Calculated properties

Task: estimate the r2SCAN+rVV10 result for a free-standing (011) film of 8 cation layers cut from polar orthorhombic (Pca21) ZrO2 (polar axis c, with 1 × (Cl⁻ added on the positive face and H⁺ added on the negative face) per 38 Å² cell) (remark: not checked against measurements; sensitive to the arrangement of H).
Answer: E_vac at the face with positive polarisation charge referenced to E_vac at the face with negative polarisation charge 2.62 eV

Q: What does r2SCAN on r2SCAN+rVV10 geometries give for a free-standing (001) film of 6 cation layers cut from polar orthorhombic (Pca21) HfO2 (polar axis c, at +1.5% biaxial strain, with 1 × (OH⁻ added on the positive face and H⁺ added on the negative face) per 27 Å² cell) (remark: not checked against measurements; sensitive to the arrangement of H)?
A: The E_vac at the face with positive polarisation charge referenced to E_vac at the face with negative polarisation charge is 0.29 eV.

Q: What does r2SCAN on r2SCAN+rVV10 geometries give for a (0001) slab in vacuum with 6 cation layers cleaved from bulk wurtzite GaN (space group P6_3mc) (2×2 cell, with 3 × (F⁻ added on the positive face and H⁺ added on the negative face) per 35 Å² cell) (remark: not checked against measurements; sensitive to the arrangement of H)?
A: The E_vac at the face with positive polarisation charge referenced to E_vac at the face with negative polarisation charge is 3.39 eV.

Task: estimate the r2SCAN+rVV10 result for a free-standing (011) slab of polar orthorhombic (Pca21) Hf0.5Zr0.5O2 with 8 cation layers (polar axis c, Hf and Zr in alternate planes, with 3 H2O taken up on each face per 37 Å² cell) (remark: not checked against measurements; sensitive to the arrangement of H).
Answer: E_vac at the face with positive polarisation charge referenced to E_vac at the face with negative polarisation charge -2.30 eV

Task: estimate the r2SCAN on r2SCAN+rVV10 geometries result for a (0001) slab in vacuum with 7 cation layers cleaved from bulk wurtzite ZnO (space group P6_3mc) (bare) (remark: not checked against measurements; unsure, as the film's gap is nearly or fully closed in r2SCAN+rVV10).
Answer: E_vac at the face with positive polarisation charge referenced to E_vac at the face with negative polarisation charge -3.88 eV

Q: What does r2SCAN+rVV10 give for a (0001) slab in vacuum with 6 cation layers cleaved from bulk wurtzite AlN (space group P6_3mc) (2×2 cell, with 2 × (Cl⁻ added on the positive face and H⁺ added on the negative face) per 33 Å² cell) (remark: not checked against measurements; sensitive to the arrangement of H)?
A: The E_vac at the face with positive polarisation charge referenced to E_vac at the face with negative polarisation charge is -1.12 eV.